Calculated properties

crystal	symmetry	system	theory	remark	result
Sc6C2PSe3	P-1	neutral Sc interstitial, 36-atom cell, from the pure elements	DFT-r2SCAN	doubtful	formation energy 4.3 eV
LaAu3In4	P4/mmm	neutral In self-interstitial (In(i)), 32-atom supercell, referenced to the pure elements	DFT-HSE06	doubtful: it includes the strain energy of another functional's geometry	formation energy 1.3 eV
Nb5Ge3	P63/mcm	neutral O interstitial, 32-atom cell, Ge-rich	DFT-PBEsol	-	formation energy -4.3 eV
Y3Co7Si2	C2/m	Si-site Ga (GaSi), substituted fraction x = 1/6	DFT-r2SCAN	-	unit-cell parameter a 8.879 angstrom; b-axis lattice constant 5.127 angstrom; c-axis length 8.263 angstrom; mean dopant–neighbour distance over the 6 closest atoms 2.424 angstrom; change in average atomic volume 0.717 %
Ti2Au2C(10-11) surface	R-3m	t_film = 5.2 Å	DFT-HSE06	-	theoretical energy band gap 0.0 eV
orthorhombic SrZrO3	Pnma	-	DFT-HSE06	-	theoretical largest gap near E_F 5.322 eV; theoretical occupied-unoccupied gap 5.322 eV
CaYAgS3	P21/m	(100) surface, 21.9 Å film	DFT (LDA)	doubtful: it includes the strain energy of another functional's geometry	specific surface energy 1.0 J/m²
TaWMo2S8	Pm	neutral S vacancy (site 5 of 8), 24-atom cell	GFN1-xTB (tight binding)	-	DOS near E_F (about ±0.4 eV) 0.398 states/eV per atom